1. interstitial molecular O2 in amorphous gallium zinc oxide (Ga:Zn = 2:1), mean over sites beside voids: DD-PBE0 (remark: a learned potential made the glass; not checked against measurements, and a related check on crystals missed) effective electron–electron correlation energy U 0.14 eV
2. cubic BAs [F-43m, #216], bismuth-on-boron substitution (Bi_B), total spin moment of 0 μB in the +2 charge state and 1 μB in the +1 charge state: HSE06 hybrid DFT mass-weighted displacement ΔQ between charge states +2 and +1 0.79 amu^½ Å, largest single-atom relaxation between charge states +2 and +1 0.04 angstrom
3. amorphous In-Ga-Zn oxide (In:Ga:Zn = 2:1:1), O atom (neighbours In at 2.10 Å (which has 6 O), In at 2.15 Å (5 O), In at 2.19 Å (4 O), In at 2.25 Å (5 O)), defect-free, quenched sample 7, 1 eV broadening, energy scale calibrated to ZnO's measured peak: r2SCAN with half a core hole (remark: not checked against measurements; a learned potential made the glass) peak absorption cross section at the oxygen K edge (1st peak out of 3) 1.08 Mb, O K-edge XAS intensity at the top of peak 2 of 3 (as a cross section) 0.97 Mb, σ_peak (O K-edge XAS, peak 3 of 3) 0.45 Mb
4. CpRu(CO)2Et* → CpRu(CO)2(C2H4)* + H* on Ru(10-15) with 4.1 C2H5 per nm² preadsorbed, 1.69 nm² surface supercell: harmonic transition-state theory on rev-vdW-DF2 (remark: this method missed its lab check on clean surfaces' barriers; may be too fast, as any rise to the separated fragments isn't counted) log10 of the forward rate coefficient in s⁻¹ at 200 °C 2.2, log10 of the forward rate coefficient in s⁻¹ at 300 °C 4.1, log10 of the forward rate coefficient in s⁻¹ at 400 °C 5.4